DFT results

Q: What does r2SCAN+D3(BJ) give for an isolated sheet of GaInSSe (two layers, parallel, Se over S) (remark: doubtful)?
A: The CBM depth below vacuum is 4.76 eV.

Q: What does r2SCAN+rVV10 give for a sheet of Ga2SeS (remark: doubtful)?
A: The CBM depth below vacuum is 3.57 eV.

Q: What does PBE+D3(BJ) give for an isolated sheet of BiSbTe3?
A: The CBM depth below vacuum is 4.22 eV.

Q: What does DFT (LDA) give for an isolated sheet of WS2 (two layers, turned 180°, S over W)?
A: The CBM depth below vacuum is 4.16 eV.

Task: estimate the HSE06@PBE result for an isolated sheet of GaS (two layers, parallel, S over Ga).
Answer: CBM depth below vacuum 3.62 eV

Q: What does PBE+D3(BJ) give for an isolated sheet of VAsBr (remark: doubtful)?
A: The CBM depth below vacuum is 3.96 eV.

Task: estimate the DFT (LDA) result for a sheet of ZrNBr (two layers, parallel, Br over N).
Answer: CBM depth below vacuum 4.92 eV

Q: What does DFT-PBE give for an isolated sheet of GeBrI (two layers, parallel, I over Ge) (remark: doubtful)?
A: The CBM depth below vacuum is 4.47 eV.

Q: What does DFT-HSE06 give for an isolated sheet of ordered AlSe0.5S0.5?
A: The CBM depth below vacuum is 3.77 eV.

Task: estimate the r2SCAN+D3(BJ) result for a sheet of Bi2Te3.
Answer: CBM depth below vacuum 4.21 eV

Task: estimate the DFT-PBE result for a sheet of ZrSSe (two layers, parallel, Se over Zr) (remark: doubtful).
Answer: CBM depth below vacuum 5.34 eV

Task: estimate the DFT-HSE06 result for a sheet of ZrS2.
Answer: CBM depth below vacuum 5.15 eV

Task: estimate the PBE+D3(BJ) result for an isolated sheet of HfSSe (two layers, turned 180°, S over S).
Answer: CBM depth below vacuum 5.04 eV

Task: estimate the DFT (LDA) result for a sheet of CdCl2 (two layers, parallel, Cl over Cd).
Answer: CBM depth below vacuum 4.34 eV

Q: What does rev-vdW-DF2 give for an isolated sheet of GeSb2S4 (remark: doubtful)?
A: The CBM depth below vacuum is 5.15 eV.

Task: estimate the HSE06@PBE result for an isolated sheet of Bi2Te2S (two layers, turned 180°, Te over Te).
Answer: CBM depth below vacuum 4.33 eV